Simulation summary

Formula; Functional; Remark; Energy of O* [eV]
Pt/Ir(111), 250 °C, 100 Pa; our DFT code (PBE); counted from water less hydrogen; 1.79
Pt/Co/Ru(0001) under −1% strain at 400 °C and 10000 Pa; VASP (RPBE); counted from water less hydrogen; 2.33
−1% strained Ru3Au/Ru(0001) surface at 100 Pa and 150 °C; our DFT code (PBE); counted from water less hydrogen; -0.18
Ir-covered Ru(0001) held at 160 °C under 10000 Pa; our DFT code (PBE); counted from water less hydrogen; 1.11
(111) surface of copper strained by −1% and held at 150 °C under a pressure of 10000 Pa; our DFT code (PBE); counted from water less hydrogen; 1.02
(0001) surface of osmium strained by +2% and held at 400 °C under a pressure of 100 Pa; RPBE; counted from water less hydrogen; -0.20
Pt-covered Ru(0001) strained by −1.5% at a temperature of 50 °C and a pressure of 100 Pa; RPBE; counted from water less hydrogen; 2.37
Au3Ag/Au(111) at +2% strain, 300 °C, 100 Pa; VASP (RPBE); counted from water less hydrogen; 2.32